Calculated properties

[r²SCAN+rVV10] MoTeS [P63mc]: shortest Mo–S bond length = 2.43 Å, shortest Mo–Te bond length = 2.71 Å
[r²SCAN] IrSiTe [P21/c]: shortest Ir–Si bond length = 2.36 Å, shortest Si–Te bond length = 2.66 Å